{"compound": "hydroxylated α-Al₂O₃(0001) with 15.3 bridge-bonded OH per nm², in which 5.1 OH per nm² have been substituted by Br", "system": "removal of one surface atom as AlBr3(g), cell area 1.37 nm²", "method": "r2SCAN+rVV10", "remark": "not checked against measurements; a rebuilt layer, which a real surface needn't reach; an upper bound", "ΔE_rem (minimum over sites found, any ligands supplied by the surface) [eV]": 2.62}
{"compound": "diamond(100)-(2×1), with one H on each dimer atom, after replacing 11.9 H per nm² by F", "system": "removal of one surface atom as CF4(g), 1.01 nm² cell", "method": "r2SCAN+rVV10", "remark": "not checked against measurements; an upper bound", "ΔE_rem (minimum over sites found, any ligands supplied by the surface) [eV]": 7.24}